Relaxed structures from a DFT study of interstitial H near the interface of orthorhombic Hf0.5Zr0.5O2(100) on amorphous Al2O3

They can include metastable forms and reference structures, such as a clean host or a free molecule. Learned potentials proposed many of the starting structures, and made any amorphous part.

A periodic cell (Al54HHf25O181Zr25, charge -1), relaxed in HSE06:
286
Lattice="11.3069 0 0 0.0483 11.343 0 0 0 24.4208" pbc="T T T"
O 7.102 3.943 0.006
O 6.185 1.6 0.074
O 3.596 8.171 0.119
O 7.522 8.681 0.123
O 4.458 10.787 0.098
O 1.351 3.388 0.161
O 4.696 4.497 0.23
O 8.606 6.102 0.164
O 10.068 10.064 0.389
O 11.12 6.451 0.522
O 1.796 10.976 0.517
O 9.045 2.197 0.56
Zr 6.408 11.11 0.926
Zr 1.902 1.636 1.116
Zr 8.855 4.238 1.137
Zr 4.133 6.382 1.054
Zr 11.097 8.302 1.222
Hf 1.062 5.062 1.418
Hf 5.535 3.041 1.454
Hf 7.542 7.202 1.505
Hf 3.241 9.729 1.46
Hf 9.876 0.606 1.551
O 3.767 1.833 1.792
O 8.148 10.963 1.96
O 10.632 4.072 2.093
O 1.531 8.604 2.073
O 5.916 6.175 2.244
O 9.445 7.919 2.418
O 0.417 1.141 2.484
O 7.3 3.413 2.549
O 2.791 5.643 2.523
O 5.086 10.214 2.459
O 6.048 1.224 2.698
O 3.853 8.003 2.736
O 1.617 3.405 2.784
O 8.356 5.668 2.8
O 10.554 10.284 2.88
O 0.381 6.419 3.1
O 7.098 8.545 3.102
O 2.649 10.948 3.116
O 9.403 1.763 3.23
O 4.879 3.947 3.212
Zr 4.347 0.634 3.718
Zr 8.791 9.649 3.7
Zr 11.143 2.891 3.775
Zr 2.111 7.429 3.787
Zr 6.587 5.126 3.863
Hf 7.562 1.838 4.07
Hf 3.072 4.084 4.109
Hf 9.883 6.364 4.071
Hf 5.328 8.652 4.086
Hf 0.804 10.896 4.102
O 3.195 2.024 4.623
O 7.738 11.116 4.628
O 10.022 4.339 4.673
O 5.463 6.62 4.709
O 0.967 8.865 4.658
O 0.162 1.285 5.122
O 2.426 5.828 5.122
O 9.228 8.102 5.085
O 4.702 10.394 5.111
O 6.951 3.532 5.18
O 5.821 1.296 5.374
O 1.329 3.548 5.41
O 8.108 5.828 5.383
O 3.57 8.124 5.383
O 10.397 10.369 5.452
O 8.851 2.031 5.829
O 4.364 4.302 5.834
O 11.142 6.577 5.807
O 6.641 8.863 5.795
O 2.108 11.096 5.827
Zr 1.963 1.787 6.405
Zr 8.759 4.082 6.415
Zr 4.241 6.365 6.408
Zr 11.019 8.63 6.408
Zr 6.523 10.9 6.389
Hf 9.988 0.617 6.728
Hf 5.506 2.875 6.746
Hf 0.973 5.146 6.725
Hf 7.776 7.422 6.713
Hf 3.269 9.7 6.742
O 3.795 1.726 7.297
O 10.592 3.993 7.303
O 6.091 6.269 7.258
O 1.543 8.601 7.307
O 8.323 10.83 7.316
O 0.468 1.116 7.723
O 2.744 5.672 7.704
O 7.274 3.418 7.764
O 9.539 7.954 7.762
O 5.063 10.21 7.786
O 6.154 1.159 8.044
O 8.462 5.678 7.989
O 3.911 7.961 8
O 10.652 10.207 8.045
O 1.624 3.396 8.056
O 0.4 6.302 8.449
O 7.187 8.526 8.444
O 9.421 1.776 8.479
O 4.919 3.99 8.486
O 2.707 10.819 8.493
Zr 6.647 5.161 9.018
Zr 2.142 7.385 9.011
Zr 4.408 0.579 9.052
Zr 11.127 2.861 9.051
Zr 8.858 9.713 9.094
Hf 0.844 10.81 9.304
Hf 7.627 1.851 9.431
Hf 3.121 4.002 9.37
Hf 9.905 6.39 9.36
Hf 5.407 8.581 9.405
O 5.401 6.541 9.824
O 3.226 1.97 9.934
O 0.965 8.807 9.932
O 10.091 4.366 9.986
O 7.747 11.178 9.98
O 2.478 5.734 10.236
O 0.235 1.196 10.286
O 7.041 3.593 10.362
O 9.329 8.118 10.422
O 8.09 5.89 10.545
O 4.77 10.336 10.491
O 10.342 10.43 10.641
O 5.768 1.346 10.733
O 1.338 3.48 10.718
O 3.553 8.066 10.654
O 6.818 8.91 10.989
O 8.922 2.028 11.15
O 4.392 4.246 11.233
O 11.142 6.605 11.185
O 2.137 10.931 11.185
Zr 1.906 1.56 11.532
Zr 4.127 6.288 11.636
Zr 8.653 4.166 11.66
Zr 11.088 8.751 11.671
Zr 6.526 10.866 11.72
Hf 0.835 5.05 11.898
Hf 7.905 7.432 11.966
Hf 3.402 9.538 12.118
Hf 10.016 0.608 12.182
Hf 5.378 2.754 12.242
O 5.931 6.861 12.325
O 10.48 4.109 12.637
O 3.455 1.99 12.745
O 2.372 5.964 12.714
O 8.46 10.676 12.706
O 1.524 8.543 12.8
O 0.411 1.62 12.914
O 7.156 3.393 12.989
O 8.351 5.726 13.09
O 5.208 9.833 13.139
O 11.133 10.355 13.126
O 6.147 0.934 13.236
O 9.713 8.083 13.158
O 3.847 7.729 13.409
O 7.402 8.297 13.812
O 9.438 1.948 13.875
Al 11 2.953 13.918
O 1.427 3.878 13.856
Al 5.649 7.813 13.885
O 2.878 10.458 13.899
O 4.488 3.789 14.137
Al 2.166 7.136 14.089
Al 8.701 9.523 14.096
Al 2.942 2.923 14.174
Al 1.216 9.912 14.212
Al 7.982 2.761 14.405
O 0.348 6.35 14.545
Al 7.723 5.777 14.74
O 5.977 6.114 14.765
Al 10.22 7.362 14.788
Al 6.426 0.389 14.878
Al 4.21 9.99 15.016
Al 4.563 5.166 15.224
O 2.874 5.824 15.305
O 1.622 8.427 15.294
O 7.813 10.604 15.27
O 8.149 4.192 15.432
Al 0.997 4.89 15.44
O 10.063 9.08 15.417
O 7.025 1.87 15.544
O 2.389 2.1 15.523
O 10.861 3.744 15.513
O 5.285 8.589 15.457
O 8.906 6.661 15.747
O 0.799 10.985 15.658
O 5.026 0.01 15.814
Al 1.677 0.937 16.506
O 3.236 9.951 16.538
Al 11.036 9.982 16.613
Al 9.444 4.143 16.714
O 4.632 4.902 16.97
Al 6.112 8.254 16.976
Al 2.227 8.626 16.97
Al 8.243 10.376 16.971
H 10.542 5.194 17.148
Al 7.357 2.048 17.249
O 1.403 5.118 17.216
O 9.098 2.439 17.294
O 7.852 8.726 17.339
O 6.584 6.622 17.417
O 9.849 10.97 17.446
Al 3.089 5.625 17.525
Al 4.331 11.033 17.504
Al 8.448 6.947 17.724
O 7.347 0.347 17.797
O 0.501 1.438 17.751
O 3.119 7.37 17.78
O 0.689 9.106 17.809
O 2.784 0.658 17.864
Al 6.249 4.897 17.917
O 5.314 9.465 17.935
O 8.409 5.077 18.046
Al 10.14 1.291 18.14
O 6.397 3.144 18.086
O 10.209 7.1 18.319
Al 0.157 5.742 18.42
O 5.054 0.328 19.002
Al 1.638 1.095 19.194
Al 11.302 8.239 19.303
O 3.166 5.35 19.351
O 1.157 6.895 19.407
Al 6.863 0.092 19.494
Al 4.934 9.218 19.607
O 10.709 4.671 19.657
O 5.923 4.989 19.666
Al 2.998 7.22 19.748
O 10.148 2.011 19.787
O 1.618 2.849 19.785
O 7.891 6.918 19.766
O 3.158 9.203 19.801
Al 8.924 5.134 19.932
O 4.915 7.501 19.918
O 0.523 11.167 19.989
O 8.669 0.103 20.161
O 9.823 8.896 20.153
O 4.408 2.838 20.315
Al 3.014 3.881 20.262
O 6.743 1.597 20.435
Al 11.295 3.192 20.387
Al 6.246 3.367 20.356
O 8.113 3.638 20.357
Al 6.245 6.508 20.373
O 6.336 10.005 20.368
O 2.754 0.535 20.516
Al 4.438 1.088 20.456
Al 8.546 1.911 20.683
Al 2.014 10.222 20.732
Al 10.22 10.585 20.658
O 0.822 8.87 20.947
Al 8.861 7.711 21.139
O 9.271 5.993 21.541
O 2.986 7.167 21.823
O 4.97 0.298 21.989
O 2.464 4.284 21.954
O 0.136 2.763 22.11
O 6.381 6.29 22.107
O 7.718 8.741 22.061
Al 6.294 10.293 22.115
O 6.149 3.565 22.227
O 0.426 6.335 22.449
Al 0.238 8.099 22.4
O 2.748 10.082 22.41
O 10.298 10.535 22.415
O 8.67 2.042 22.458
O 5.267 8.9 22.594
Al 2.089 5.891 22.657
Al 3.561 8.542 22.807
Al 1.718 2.963 22.9
O 9.835 7.969 22.904
Al 3.597 0.128 23.102
Al 6.571 7.8 23.138
Al 7.157 2.518 23.291
Al 10.017 5.993 23.27
O 2.675 1.59 23.381
Al 10.136 2.462 23.442
Al 6.032 4.995 23.392
Al 8.829 9.575 23.413
O 7.395 10.862 23.414
O 10.007 4.225 23.774
O 0.79 8.916 23.829
Al 0.231 10.66 23.816
O 11.128 1.075 24.218
O 2.408 5.824 24.383
O 5.912 6.696 24.363

A periodic cell (Al54Hf25O181Zr25), relaxed in r2SCAN:
285
Lattice="11.3069 0 0 0.0483 11.343 0 0 0 24.4208" pbc="T T T"
O 7.113 3.951 0.008
O 6.196 1.593 0.071
O 3.623 8.183 0.108
O 7.516 8.698 0.119
O 4.485 10.785 0.089
O 1.384 3.401 0.161
O 4.696 4.478 0.216
O 8.619 6.119 0.156
O 10.084 10.078 0.382
O 9.022 2.181 0.528
O 11.13 6.446 0.517
O 1.807 10.977 0.534
Zr 6.434 11.088 0.916
Zr 4.143 6.386 1.047
Zr 1.914 1.641 1.129
Zr 8.866 4.247 1.136
Zr 11.106 8.318 1.224
Hf 5.544 3.038 1.449
Hf 1.077 5.064 1.413
Hf 9.884 0.61 1.545
Hf 7.551 7.212 1.5
Hf 3.257 9.732 1.452
O 3.791 1.821 1.798
O 8.172 10.945 1.964
O 10.65 4.048 2.076
O 1.556 8.589 2.063
O 5.933 6.161 2.224
O 9.446 7.918 2.415
O 0.42 1.135 2.496
O 7.312 3.409 2.547
O 2.8 5.636 2.526
O 5.098 10.208 2.462
O 6.073 1.216 2.693
O 3.874 7.995 2.73
O 1.635 3.394 2.781
O 8.372 5.67 2.8
O 10.586 10.262 2.86
O 0.381 6.402 3.106
O 7.101 8.534 3.11
O 2.653 10.935 3.122
O 9.401 1.752 3.227
O 4.881 3.933 3.215
Zr 4.358 0.642 3.712
Zr 8.809 9.657 3.702
Zr 11.148 2.893 3.778
Zr 2.121 7.429 3.786
Zr 6.595 5.128 3.863
Hf 7.562 1.842 4.065
Hf 3.075 4.086 4.107
Hf 9.886 6.368 4.072
Hf 5.332 8.658 4.082
Hf 0.812 10.898 4.094
O 3.177 2.02 4.621
O 0.952 8.862 4.648
O 7.719 11.116 4.624
O 10.004 4.337 4.665
O 5.45 6.616 4.699
O 0.154 1.279 5.133
O 2.42 5.824 5.134
O 9.222 8.096 5.092
O 4.695 10.393 5.12
O 6.946 3.531 5.186
O 5.806 1.307 5.37
O 1.314 3.556 5.41
O 8.102 5.833 5.401
O 3.563 8.129 5.381
O 10.368 10.373 5.432
O 8.845 2.024 5.836
O 4.353 4.291 5.842
O 11.133 6.565 5.82
O 6.629 8.85 5.812
O 2.093 11.082 5.837
Zr 1.961 1.79 6.404
Zr 8.755 4.083 6.421
Zr 4.239 6.366 6.409
Zr 11.012 8.633 6.402
Zr 6.517 10.907 6.386
Hf 9.992 0.618 6.72
Hf 5.506 2.879 6.744
Hf 0.972 5.148 6.727
Hf 7.771 7.425 6.722
Hf 3.268 9.7 6.735
O 3.797 1.718 7.295
O 10.59 3.988 7.305
O 6.092 6.253 7.262
O 1.548 8.576 7.293
O 8.327 10.825 7.312
O 0.465 1.112 7.74
O 2.741 5.662 7.725
O 7.27 3.412 7.778
O 9.534 7.949 7.772
O 5.058 10.205 7.801
O 6.158 1.155 8.04
O 8.45 5.681 8.04
O 3.917 7.957 8.003
O 10.664 10.205 8.033
O 1.621 3.393 8.059
O 9.411 1.763 8.492
O 4.906 3.985 8.497
O 0.381 6.286 8.477
O 7.177 8.524 8.467
O 2.696 10.806 8.501
Zr 6.63 5.158 9.042
Zr 2.133 7.395 9.013
Zr 4.394 0.595 9.053
Zr 11.121 2.865 9.058
Zr 8.861 9.725 9.08
Hf 0.838 10.829 9.299
Hf 7.612 1.854 9.415
Hf 3.1 4.02 9.368
Hf 9.896 6.391 9.377
Hf 5.387 8.612 9.389
O 5.403 6.563 9.835
O 3.19 1.979 9.933
O 0.935 8.812 9.916
O 10.051 4.356 9.99
O 7.722 11.181 9.983
O 0.205 1.199 10.308
O 2.445 5.745 10.261
O 7.023 3.579 10.379
O 9.308 8.121 10.424
O 4.756 10.35 10.509
O 10.314 10.449 10.64
O 5.741 1.366 10.723
O 1.314 3.493 10.742
O 8.082 5.874 10.657
O 3.546 8.081 10.661
O 6.782 8.912 11.025
O 8.899 2.029 11.181
O 4.379 4.253 11.21
O 11.111 6.599 11.239
O 2.115 10.925 11.186
Zr 1.878 1.566 11.546
Zr 4.141 6.297 11.627
Zr 8.676 4.125 11.674
Zr 11.084 8.774 11.665
Zr 6.523 10.902 11.733
Hf 0.857 5.072 11.934
Hf 7.87 7.489 11.954
Hf 3.403 9.568 12.112
Hf 10.004 0.59 12.197
Hf 5.366 2.783 12.211
O 5.967 6.79 12.364
O 3.456 1.968 12.745
O 10.489 4.104 12.651
O 8.453 10.679 12.726
O 2.44 5.904 12.752
O 1.534 8.52 12.766
O 0.38 1.617 12.955
O 7.114 3.52 13.002
O 11.149 10.361 13.117
O 6.161 1.012 13.223
O 9.689 8.159 13.156
O 5.202 9.879 13.177
O 8.577 5.825 13.316
O 3.848 7.737 13.416
O 7.379 8.259 13.835
O 9.397 2.003 13.913
O 1.395 3.831 13.907
Al 5.636 7.783 13.909
O 2.854 10.436 13.902
Al 10.97 2.962 13.954
Al 2.116 7.173 14.02
O 4.43 3.798 14.124
Al 2.925 2.873 14.183
Al 9.922 6.75 14.241
Al 8.649 9.526 14.161
Al 1.193 9.907 14.225
O 0.307 6.251 14.272
Al 7.879 2.743 14.387
O 5.884 6.08 14.781
Al 6.324 0.39 14.867
Al 7.611 5.75 14.871
Al 4.205 9.954 15.011
Al 4.438 5.165 15.198
O 7.61 10.564 15.241
O 2.737 5.825 15.336
O 1.534 8.387 15.274
Al 0.991 4.951 15.383
O 6.947 1.858 15.534
O 8.057 4.149 15.463
O 5.28 8.539 15.482
O 2.398 2.108 15.573
O 10.79 3.901 15.564
O 9.76 9.427 15.594
O 8.948 6.614 15.732
O 0.798 10.991 15.659
O 4.926 0.03 15.798
Al 1.687 0.915 16.521
O 3.222 9.899 16.515
Al 11.013 10.036 16.647
Al 9.367 4.009 16.667
Al 8.377 10.258 16.831
O 4.437 4.876 16.947
Al 2.183 8.611 16.936
Al 6.144 8.176 16.994
Al 7.335 1.958 17.226
O 1.161 5.226 17.211
O 9.089 2.351 17.257
O 6.67 6.443 17.348
O 7.855 8.636 17.362
Al 2.918 5.645 17.504
Al 4.327 10.977 17.491
O 9.879 10.967 17.606
O 7.381 0.251 17.728
O 0.519 1.477 17.749
Al 8.593 6.917 17.652
O 3.075 7.366 17.768
O 0.721 9.17 17.821
O 2.785 0.598 17.872
Al 5.952 4.856 17.888
O 5.311 9.404 17.914
O 6.462 3.209 17.953
O 8.985 5.096 17.992
Al 10.164 1.279 18.174
O 10.336 7.152 18.284
Al 0.211 5.846 18.6
O 5.087 0.294 18.965
Al 1.667 1.091 19.193
O 3.101 5.335 19.309
Al 0.051 8.336 19.315
Al 6.93 0.06 19.433
O 1.214 6.986 19.5
O 5.858 4.964 19.648
Al 4.986 9.212 19.6
O 7.968 6.82 19.716
O 10.162 2.074 19.781
O 1.662 2.837 19.778
O 10.839 4.711 19.767
Al 3.05 7.242 19.767
O 3.213 9.198 19.841
O 4.977 7.473 19.857
Al 9.027 5.135 19.952
O 0.548 11.206 20
O 9.841 8.907 20.148
O 8.699 0.13 20.174
O 6.772 1.617 20.33
O 4.442 2.835 20.285
O 8.117 3.684 20.311
Al 3.042 3.873 20.256
Al 6.301 6.471 20.34
O 6.4 9.991 20.337
Al 4.496 1.079 20.418
Al 0.053 3.177 20.416
Al 6.264 3.378 20.394
O 2.804 0.545 20.511
Al 8.561 1.938 20.656
Al 2.062 10.251 20.749
Al 10.242 10.606 20.662
O 0.84 8.938 20.973
Al 8.899 7.704 21.128
O 9.314 5.997 21.558
O 3.043 7.169 21.809
O 2.509 4.29 21.947
O 5.034 0.304 21.96
O 7.747 8.72 22.043
O 0.189 2.746 22.126
O 6.417 6.269 22.076
Al 6.349 10.291 22.084
O 6.181 3.538 22.232
O 8.7 2.071 22.426
O 0.464 6.354 22.441
Al 0.271 8.116 22.406
O 2.789 10.105 22.421
O 10.318 10.559 22.418
Al 2.124 5.902 22.645
O 5.301 8.903 22.559
Al 3.597 8.558 22.798
Al 1.773 2.97 22.91
O 9.868 7.985 22.911
Al 3.663 0.15 23.084
Al 6.59 7.789 23.116
Al 7.209 2.506 23.323
Al 10.056 6.003 23.285
O 2.728 1.596 23.385
Al 10.164 2.462 23.433
Al 6.041 4.987 23.384
Al 8.861 9.586 23.404
O 7.443 10.874 23.384
O 10.034 4.226 23.77
O 0.825 8.929 23.833
Al 0.26 10.675 23.818
O 11.153 1.091 24.229
O 5.919 6.685 24.331
O 2.417 5.837 24.376
